DFT results

## tetragonal ordered Ga0.125Al0.875P [P-42m], Si atom occupying an Al lattice site (SiAl) (site 2 of 4), substituted fraction x = 1/14
r2SCAN+D3(BJ)-ATM results
remark: doubtful
net magnetic moment of the simulation cell (spin only): 0.192 μ_B
highest spin moment of any atom: 0.021 μ_B

## triclinic In7GaAsSb7 [P1], neutral In vacancy defect (VIn) (site 1 of 7), supercell of 48 atoms
PBEsol results
remark: doubtful: the moment doesn't fit the electron count, so bands are partly filled on this k-mesh
net magnetic moment of the simulation cell (spin only): 0.673 μ_B
highest spin moment of any atom: 0.056 μ_B

## monoclinic MgGaSnN3 [Cc], neutral Sn vacancy defect (VSn), supercell of 36 atoms
r2SCAN+rVV10 results
net magnetic moment of the simulation cell (spin only): 4 μ_B
highest spin moment of any atom: 0.692 μ_B

## triclinic MnPdO4 [P-1], Cr atom occupying a Mn lattice site (CrMn), substituted fraction x = 1/6
r2SCAN+rVV10 results
net magnetic moment of the simulation cell (spin only): 1 μ_B
highest spin moment of any atom: 2.521 μ_B

## monoclinic WMoSTe3 [Cm], Sb atom occupying a Te lattice site (SbTe) (site 1 of 3), substituted fraction x = 1/12
r2SCAN results
remark: doubtful: the moment doesn't fit the electron count, so bands are partly filled on this k-mesh
net magnetic moment of the simulation cell (spin only): 0.566 μ_B
highest spin moment of any atom: 0.107 μ_B

## Cs2PbTe2 [C2/c], I substituting for Te, 1 in 12
LDA results
net magnetic moment of the simulation cell (spin only): 0.995 μ_B
highest spin moment of any atom: 0.179 μ_B

## ferroelectric LiNbO3 [R3c], neutral F interstitial, 40-atom cell
vdW-DF results
net magnetic moment of the simulation cell (spin only): 1 μ_B
highest spin moment of any atom: 0.480 μ_B

## orthorhombic SiS2 [Ibam], Ru atom occupying a Si lattice site (RuSi), substituted fraction x = 1/16
r2SCAN+rVV10 results
net magnetic moment of the simulation cell (spin only): 2 μ_B
highest spin moment of any atom: 1.091 μ_B

## Cs2NaAlF6 [Fm-3m], neutral F vacancy, 40-atom cell
r2SCAN results
net magnetic moment of the simulation cell (spin only): 1 μ_B
highest spin moment of any atom: 0.056 μ_B

## monoclinic In2Ga5P3Sb4 [Cm], O atom occupying a P lattice site (OP) (next to 4 In), substituted fraction x = 1/9
r2SCAN results
remark: doubtful
net magnetic moment of the simulation cell (spin only): 0.106 μ_B
highest spin moment of any atom: 0.009 μ_B

## orthorhombic MgO [Ibam], As atom occupying an O lattice site (AsO) (site 2 of 3), substituted fraction x = 1/24
AK13 results
net magnetic moment of the simulation cell (spin only): 1 μ_B
highest spin moment of any atom: 0.382 μ_B

## BaCuPS4 [I-4], Co substituting for Cu, 1 in 4
PBEsol results
net magnetic moment of the simulation cell (spin only): 2 μ_B
highest spin moment of any atom: 1.509 μ_B